First-principles data

Ca4SmO(BO3)3 (SmCOB) [Cm, No. 8] by r2SCAN, of the electrons alone, at long wavelengths -> refr. index 1.744, linear birefringence 0.034